First-principles data

r2SCAN+rVV10 predicts that LiAsF6·H2O in Imma, orthorhombic has an average volume per atom of 10 Å^3/atom.

r2SCAN+U gives AgMoF8 in P63 a ΔH_f of -2.1 eV/atom.